Computed values

When the gas-phase dissociative ionization e⁻ + ZrCl3(NCO) → ZrCl2(NCO) + Cl⁺ + 2 e⁻ is calculated with CCSD(T)//ωB97X-D3(BJ) (remark: not checked against measurements), the Eth (thermochemical, 0 K) is 17.84 eV. When an As atom (bonded to 3 H, and to Zr of the surface) of intact adsorbed AsH3 on clean m-ZrO2(-111) (adsorbate coverage of 0.75 per nm²) is calculated with PBEsol ΔSCF on r2SCAN+rVV10 geometries (remark: its lab check passed, but had no case like this; its calibration, in a metal, may not carry over), the As 3d5/2 core ionization energy (relative to the vacuum level of the surface with no adsorbate, calibrated using one experimental peak) is 48.30 eV.